## amorphous InGaZnO₄ with 6.9 OH per 100 Å² of surface, reaction O-[C3H9Si]* + MoO2Cl2 → O-MoO2Cl* + [C3H9Si]Cl at a full inhibitor layer of (dimethylamino)trimethylsilane (bound by SiMe3(NMe2) + H* → SiC3H9* + C2H7N; 3.4 per nm²), less one molecule per cell,, lateral cell area: 1.16 nm²
HSE06-D3(BJ)//r²SCAN+rVV10 results
remark: not checked against measurements; an unconfirmed saddle; one patch of a glass that a learned potential made; other bonds change too; the slab has a lower form
apparent activation energy relative to the separated reactants: 0.52 eV
activation barrier relative to the adsorbed state: 2.06 eV

## bare C54-TiSi2(001), reaction Ru(tmm)(CO)3 → Ru(tmm)(CO)2* + CO* (Ru(tmm)(CO)3 = tricarbonyl(trimethylenemethane)ruthenium) at a full inhibitor layer of acetic acid (bound by AcOH → C2H3O2* + H*; 3.2 per nm²), less one molecule per cell,, 1.57 nm² cell
r²SCAN+rVV10 results
remark: not checked against measurements; a spectator ligand has slipped on or left its metal; from a constrained structure, not a true saddle; the slab has a lower form
apparent activation energy relative to the separated reactants: -0.11 eV
activation barrier relative to the adsorbed state: 0.62 eV
ΔETS, inhibited minus uninhibited surface, each at its best site: 2.28 eV